Calculated properties

Compound & Space group & Case & Theory & Volume per atom [A^3/atom] \\
\hline
ClCsO2 & Cmcm & - & r2SCAN+D4 & 23 \\
FeMn3B2 & Fmm2 & +1% biaxial strain in the (001) plane & PET-OMat-S (machine-learned potential) & 9 \\
Al2CoFe5V4 & I4/mmm & - & MACE-MPA-0 (machine-learned potential) & 12 \\
Br4Cu2I2Te & P-1 & - & vdW-DF2 & 35 \\
AlHPRb & P6_3mc & +1.5% (0001) biaxial strain & rev-vdW-DF2 & 22 \\
ordered Cd0.5Hg0.25Zn0.25Te & Amm2 & - & GGA-PBEsol & 33 \\
Co2Ge2Y & I4/mmm & -3% (001) biaxial strain & BEEF-vdW & 15 \\
CSiSn8 & I-4 & - & r²SCAN & 29 \\